Task: estimate the DFT-r2SCAN result for a S(Cl) center in CuH3NCl (space group I213, No. 199) (site fraction 1/8).
Answer: average nearest-neighbor distance at the doped site 2.141 Å and volumetric strain based on volume per atom 1.066 %

Q: What does DFT-PBEsol give for a V(Al)⁰ center (site 5 of 5) in Al5InSb6 (space group Pm, No. 6) (24-atom supercell, referenced to the pure elements) (remark: doubtful)?
A: The formation energy E_f is 2.35 eV.

Q: What does SCAN+rVV10 give for WVTaSi6(010) (space group Fmm2, No. 42) (15.8 Å thick)?
A: The workfunction is 4.37 eV.

Task: estimate the optB86b-vdW result for a Mo(In) center in L12 InPt3 (site fraction 1/8).
Answer: average DOS within approximately ±0.4 eV of the Fermi level 0.607 states/eV per atom